Simulation summary

compound & space group & case & theory & remark & result \\
\hline
MoWN$_2$ & Pmm2, No. 25 & - & PET-OMat-S (machine-learned potential) & without LO-TO splitting & top optical phonon 587 cm-1 \\
Hg$_2$Ga$_2$SSe$_3$ & - & sheet & DFT (PBE) & doubtful & work function 5.98 eV \\
La2YAl3O9 & Cmmm & -0.8% biaxial strain in the (001) plane & DFT (PBE) & - & energy relative to the unstrained cell 1.704 meV/atom; mean in-plane stress, positive in tension -3.104 GPa \\
WHfSSe$_3$ & P3m1, No. 156 & - & PBE+D3(BJ) & - & energy of formation -0.86 eV/atom \\
Mg$_3$HgO$_4$ & Cmmm, No. 65 & under biaxial strain of -2.25% in the (100) plane & AM05 & - & calculated smallest direct gap 1.129 eV \\
Pb$_2$BiTaO$_6$ & Amm2, No. 38 & under biaxial strain of -1.5% in the (100) plane & DFT (PBEsol) & - & calculated smallest direct gap 1.577 eV \\
HgZnSeTe & P3m1, No. 156 & lattice parameters set to CdZnSeTe values & DFT (PBEsol) & without LO-TO splitting & top optical phonon 208 cm-1 \\
SrCaAsI & Pmm2, No. 25 & - & rev-vdW-DF2 & - & mean electron mass 0.25 m_e \\
CoV2 & Fm-3m & - & DFT (PBE) & - & volume 14.3 Å³/atom \\
Y$_4$Co$_{16}$B$_3$C & P$\bar{6}$m2, No. 187 & - & DFT (PBE) & - & lattice constant a 5.013 Å; lattice constant c 13.53 Å \\
WReSe4 & P-6m2 & at 2 GPa & DFT-LDA & - & density of states within about 0.2 eV of the Fermi level 0.511 states/eV per atom \\
Mg2ZnCl6 & C2/m & - & PBE+D3(BJ) & - & energy of formation -1.72 eV/atom \\